## bare (0001) face of beta-Si3N4, C atom (bonded to O and 2 C, and to N of the surface; one of 2 alike) of intact adsorbed hexafluoroacetylacetone (enol), adsorbate coverage of 0.67 per nm²
r²SCAN on r²SCAN+rVV10 geometries results
remark: the surface is metastable, as it has a lower form; at best metastable, as a reacted form is lower
Bader charge on C in the ground state: 0.89 e
Bader charge on C in the core-hole state, including the charge of the hole: -0.16 e
Bader electron gain ΔN of the adsorbate in response to core ionization (overestimates the transferred charge): 0.76
peak-to-peak variation of the initial-state carbon 1s shift among like atoms: 0.34 eV

## α-cristobalite SiO2(101) with 4.9 single silanols per nm², C atom (in C4H11N2Sb; bonded to 2 H and N) of the adsorbed product of the step O-Sb(NMe2)2* + H → O-Sb(NMe2)(NMeCH2)* + H2 (earlier: Sb(NMe2)3 binds at O-H and loses NMe2 as HNMe2), coverage 0.61 per nm²
r²SCAN on r²SCAN+rVV10 geometries results
remark: the product may have lower forms
Bader charge on C in the ground state: 0.37 e
on-site spin magnetic moment μ_s of C (ground state, no core hole): 0.35 Bohr magnetons

## hydroxylated m-HfO2(-111) slab with 2.3 singly coordinated and 2.3 bridge-bonded OH groups per nm² of surface, C atom (in C10H14IrO4; bonded to H and 2 C; one of 2 alike) of the adsorbed product of the step O-H* + Ir(acac)3 → O-Ir(acac)2* + Hacac, adsorbate coverage of 0.76 per nm²
r²SCAN on r²SCAN+rVV10 geometries results
remark: the product may have lower forms
Bader charge on C in the ground state: 0.07 e
Bader charge on C in the core-hole state, including the charge of the hole: -1.26 e
Bader electron gain ΔN of the adsorbate in response to core ionization (overestimates the transferred charge): 0.15
peak-to-peak variation of the initial-state carbon 1s shift among like atoms: 0.27 eV

## 4H-carborundum, Be-Ga pair (Be_Si–Ga_Si), 4H polytype, charge -1, on the Si site with 4 C at 1.89 to 1.90 Å, atom: C with 2 Si at 1.83 Å, 1 Be at 1.84 Å and 1 Ga at 2.06 Å, 1.8 Å from the defect
DFT-r2SCAN results
remark: the ground state's spin is unsure
ground-state Bader charge of C: -2.28 e
Δq_Bader(C) relative to the pristine bulk: 0.49 e